Simulation summary

[DFT-LDA] rock-salt titanium monoxide: theoretical band gap E_g = 0.0 eV
[r²SCAN+D3(BJ)] HfZr3STe7 (space group P3m1), pressurized to 6 GPa: atomic volume = 26 Å^3/atom
[MACE-MPA-0 (machine-learned potential)] In5GaN3As3 (space group Cm): B_0 = 74 GPa
[r2SCAN meta-GGA] Co2Ag3Ni3 (space group Amm2) (remark: doubtful: it includes the strain energy of another functional's geometry): ΔE_f = 0.2 eV atom⁻¹